formula  theory  remark  reaction energy (each species adsorbed separately) [eV]
elementary step RuH$_2$* → RuH* + H* on the Ru/Si-terminated (110) surface of RuSi in the CsCl structure type  optB88-vdW//rev-vdW-DF2  this method puts whole depositions too far uphill  0.39